First-principles data

At the r2SCAN level, interstitially incorporated Pt in amorphous Cu50Zr50 (optimized from starting points in the largest free-volume pockets, avg. over sites) (remark: a learned potential made the glass) shows a Pt Bader charge in the transition state for the lowest-barrier migration hop of -1.85 e, a volume of the Bader basin of Pt at the easiest hop's saddle of 24.3 Å3, a magnetic moment of Pt at the saddle point of the lowest-barrier hop of 0 μB and a closest-atom distance from Pt at the transition state of the lowest-barrier diffusion hop of 2.52 angstrom.
According to r2SCAN, an extra Pt atom in fluorosilicate glass (SiOF) with 7% F (charge +2, mean over cells' lowest sites) (remark: the glass is a bond-switching model) has a net Bader charge of Pt of 0.97 e and a net spin moment of 0.0 μB.
According to r2SCAN on r2SCAN+rVV10 geometries, a surface Pt atom (bonded to 9 Pt, and to O of the adsorbate; level with the adsorbate-free surface's top heavy atom; one of 3 alike) beside intact adsorbed O2 on clean Pt(111) surface (surface coverage 0.94 nm⁻²) has a Q_Bader of Pt (ground state) of 0.15 e, a Q_Bader of Pt (final state, incl. core-hole charge) of 0.17 e and a range of initial-state Pt 4f7/2 core-level shifts among like atoms (max − min) of 0.20 eV.
According to r2SCAN, Pt migration by the vacancy mechanism in TiTaN2 (I41/amd) (an ordered alloy, on N's site, paired with a vacancy of N) has a QTAIM (Bader) net atomic charge of Pt at the saddle point of -1.43 e, a magnetic moment of Pt at the transition state of 0 μB, a transition-state relaxation volume of 19.1 Å3, a d_min(Pt-Ti) at the TS of 2.36 angstrom, a d_min(Pt-Ta) at the TS of 2.45 angstrom and a d_min(Pt-N) at the TS of 2.93 angstrom.
According to r2SCAN, Pt diffusing by the vacancy mechanism in cubic Al1 Sc1 (Pm-3m, no. 221) (on the Sc sublattice, in a pair with one Sc vacancy) has a QTAIM (Bader) net atomic charge of Pt at the saddle point of -2.75 e, a magnetic moment of Pt at the transition state of 0 μB, a transition-state relaxation volume of -10.4 Å3, a d_min(Pt-Sc) at the TS of 2.62 angstrom and a d_min(Pt-Al) at the TS of 2.74 angstrom.
According to r2SCAN, interstitially incorporated Pt in amorphous TiSi (optimized from starting points in the largest free-volume pockets, avg. over sites) (remark: a learned potential made the glass) has a net Bader charge on Pt in the relaxed resting position of -1.99 e, a volume assigned to platinum at rest by Bader partitioning of the charge density of 22.2 Å3, a magnetic moment of Pt at rest of 0 μB and a dNN of Pt at its relaxed site of 2.35 angstrom.
At the r2SCAN level, Pt_{i} diffusion in orthorhombic Si1 Ti1 (Pnma, no. 62) (a > c > b) shows a QTAIM (Bader) net atomic charge of Pt at the saddle point of -1.88 e, a magnetic moment of Pt at the transition state of 0 μB, a transition-state relaxation volume of 27.3 Å3, a d_min(Pt-Si) at the TS of 2.22 angstrom and a d_min(Pt-Ti) at the TS of 2.23 angstrom.
According to r2SCAN, Pt_Ni in a-Ni50Zr50 (site-averaged) (remark: a learned potential made the glass) has a net Bader charge of Pt of -2.12 e, an atoms-in-molecules (AIM) volume of Pt of 25.9 Å3, an on-site magnetic moment of Pt of 0 μB and a shortest Pt–X distance (X = any atom) of 2.65 angstrom.